Simulation summary

[r2SCAN meta-GGA] Cu5Au4Al [P-1]: ε2^inter(3 eV) = 8.6, ε2^inter(5 eV) = 5.2